First-principles data

According to perturbation theory (r2SCAN), actinium arsenide (AcAs) [Fm3̄m] has a high-frequency dielectric constant ε_∞ used in the AMSET calculation of 13.4.